Computed values

crystal	system	method	remark	ΔEB(In 1s, initial state) with respect to the pristine-film In average [eV]	initial-state In 1s core-level binding energy shift relative to the same atom in the defect-free structure [eV]
amorphous InGaZnO4 cooled from the melt at 270 K/ps	In atom (neighbours O at 1.98, 2.06, 2.10 and 2.12 Å; nearest metal Ga at 2.95 Å; 2.35 Å from the defect) at an O vacancy (charge +2; the missing O was bonded to 1 In, 1 Ga and 1 Zn; nearest metals Zn at 2.0 Å, In at 2.3 Å, Ga at 2.5 Å, Zn at 3.1 Å and In at 3.3 Å)	DFT-r2SCAN	not checked against measurements; a learned potential made the glass; without the cell's charged background, about 0.2 eV higher per unit of positive charge; with the core hole its sign may differ	0.77	0.83